A recoiling W atom in WSe2 (2H polytype, bonded to 6 Se, 150-atom cell at 0 K, at r2SCAN+rVV10's lattice, kicked about 3° off [-1010], 38° from pointing at a bonded neighbour, on a line that passes 1.6 Å from the W atom 2.9 Å ahead) was studied in r²SCAN molecular dynamics (remark: not checked against measurements), where its threshold displacement energy (for any lasting damage) equals 41.0 eV and its threshold displacement energy (for a Frenkel pair, not necessarily of the struck atom) equals 41.0 eV.
Within r²SCAN molecular dynamics, a knocked-on antimony atom in antimony tritelluride (tetradymite structure, PKA bonded to 6 Te, 140-atom supercell at 0 K, r2SCAN+rVV10 lattice, recoil along [-1 0.13 0.87 0.07], 18° from the nearest bond direction, impact parameter 0.9 Å with the Te atom 2.8 Å ahead) (remark: not checked against measurements) is found to have a threshold displacement energy (for any lasting damage) of 31.1 eV and a threshold displacement energy (for a Frenkel pair, not necessarily of the struck atom) of 31.1 eV.